Computed values

When gaseous ZnEt(iBu) (name: ethyl(isobutyl)zinc) is calculated with binary-encounter-Bethe (BEB) theory on G0W0 levels//ωB97X-D3(BJ) (remark: not checked against measurements), the electron ionization (EI) cross-section peak energy is 76 eV.
We ran RPBE on r2SCAN geometries on an extra Hf atom in amorphous Ta4N (relaxed from the largest voids, mean over sites) (remark: the same calculation in r2SCAN missed its lab check; a learned potential made the glass; single hops understate the barrier to diffusion) and found that its lowest single-hop migration barrier is 2.43 eV and its solution energy at the saddle point of the lowest-barrier hop, relative to bulk Hf is 2.57 eV.